Q: What does r²SCAN with HSE06 band edges give for O-site Br in indium gallium zinc oxide (ZnInGaO4) in R3m (site 3a at 0 0 0.36, in the growth that favours it most) (remark: further charges may be stable)?
A: The defect formation energy E^f for a mid-gap Fermi level is 0.31 eV.